compound  space group  system  observed  theory  remark  result
Sr19V12O49  P3  no spin  -  r2SCAN  -  density ρ 3.85 g cm⁻³; atomization energy per atom 5.95 eV per atom
Cu4RbS2Te  P4/mmm, tetragonal  -  -  PBEsol  -  phonon-limited electrical resistivity at 300 K in the lowest-resistivity direction 24.65 micro-ohm cm; electrical resistivity anisotropy ratio (max/min) 13.45; Ziman resistivity ρ_e-ph at T = 77 K 6.79 micro-ohm cm; phonon-limited TCR at 300 K 0.35 % per K; Drude relaxation time at 300 K 19.0 fs; PBEsol plasma energy 2.69 eV
Ga4S4Sn  Pa-3, cubic  -  -  r2SCAN+rVV10  -  magnetic moment per atom 0.0 μB per atom
La2S4Sn  Cc, monoclinic  -  -  r2SCAN+rVV10  -  volume per atom 24 Å^3/atom
InTh2  I4/mcm, tetragonal  -  -  r2SCAN  -  volume per atom 31 Å^3/atom
AgMo6Se2S6  R-3  -  -  r2SCAN  -  rms Fermi velocity 2.06 10⁵ m/s; maximum-to-minimum plasma frequency ratio 1.20
Na3PbSb3Te7  R3, rhombohedral  -  -  r2SCAN+rVV10  -  m_h* along the heaviest direction 0.69 m_0; energy separation to the next band at the valence band maximum 0.46 eV; smallest splitting between the lowest and next conduction bands near the conduction band minimum 0.08 eV; minimum VB1–VB2 splitting over states near the VBM 0.14 eV; electron Fermi surface complexity factor 19.8
Hg4Nb3S6  P-62m  -  -  r2SCAN+rVV10, for the best-conducting or the mean polarisation  above a zero of ε1 at 0.42 eV that is too damped to count  lowest plasmon energy ħω_p (highest-conductivity or averaged polarization) 18.96 eV
BiN2Sc  R-3m, rhombohedral  -  -  r2SCAN+rVV10  without LO-TO splitting  highest optical phonon frequency at Γ 534 cm^-1
Cu3Ga2La  Cmmm, orthorhombic  -  -  r2SCAN  -  intrinsic resistivity at 300 K 17 micro-ohm cm
Bi4InLa2  P-4m2, tetragonal  -  -  PBEsol  -  twice the first moment of the Eliashberg function α²F(ω) 28 meV²; Allen–Dynes logarithmic average frequency 7.9 meV
RaTe4Th  P2_1, monoclinic  -  -  r2SCAN+rVV10  -  ΔH_f -1.4 eV per atom
Mo2O6Pb  Fm-3m, cubic  -  -  PBEsol  -  density ρ 7.05 g cm⁻³; total density of states (TDOS) at E_F 0.25 per eV per atom
silver orthovanadate  R3c, rhombohedral  gap: HSE06, wavelength: 589, thickness: 500  -  r2SCAN with independent particles and HSE06's gap  -  ε_∞ (IPA) 5.33
AgCu4Ti  F-43m, cubic  -  -  PBEsol  -  Allen–Dynes logarithmic average frequency 17.2 meV; clean-limit London penetration depth 71 nm; coherence length ξ of the defect-free superconductor 54 nm; spread of SC gap Δ(k) over the FS 46 %; twice the first moment of the Eliashberg function α²F(ω) 232 meV²
BaO8V2Zn2  P-3, trigonal  -  -  r2SCAN  -  calculated electronic band gap 4.0 eV
L12 yttrium trialuminide  -  -  YAl3 (hexagonal, high-temperature): density = 3.6 g/cm³  PBE  -  density ρ 3.65 g cm⁻³; decomposition energy (negative if stable) 16 meV atom⁻¹; atomization energy per atom 4.05 eV per atom; total density of states (TDOS) at E_F 0.32 per eV per atom
CdInLiSe3  Cm, monoclinic  -  -  r2SCAN+rVV10  -  volume per atom 27 Å^3/atom
HfSe6Ti2  R-3, rhombohedral  -  -  r2SCAN+D4  -  volume per atom 23 Å^3/atom
Li2NaNbSe4  C2, monoclinic  -  -  r2SCAN+rVV10  -  density ρ 4.27 g cm⁻³; decomposition energy (negative if stable) 26 meV atom⁻¹; atomization energy per atom 3.90 eV per atom
Sn2IF3  C2221  -  -  G0W0 with spin-orbit coupling  -  calculated electronic band gap 4.0 eV
Br3I5Rb2Tl2  P4mm, tetragonal  -  -  HSE06  -  calculated electronic band gap 2.8 eV
K2O7Pb2Si2  P-3m1, trigonal  -  -  r2SCAN  -  high-frequency relative permittivity 3.38; lowest optical phonon frequency at Γ 33 cm^-1; highest zone-centre phonon wavenumber with the longitudinal-optical (LO) correction 1027 cm^-1
BiBr2Sb  C2/m, monoclinic  -  -  r2SCAN+rVV10, averaged at 300 K  -  ⟨m_h*⟩ 0.44 m_0